DFT results

At the HISS level, a Ga dangling bond (backed by two As and one O) with added NH2 near the interface of Al2O3 on Ga-terminated GaAs(001) (0.7 Å into the GaAs from interface 1, the upper cation-terminated (001) face of GaAs against Al2O3) (remark: one site in one model; shallow levels aren't counted; a lower structure may be missing; the passivant also bonds to other atoms) shows a charge state with the lowest formation energy at every Fermi level in the GaAs gap of 0.00 e.